Compound, Symmetry, System, Functional, Calculated band gap [eV]
InGa4As4Sb, "Cm, monoclinic", "(010) surface plane, d_slab = 6.2 Å", r2SCAN, 0.50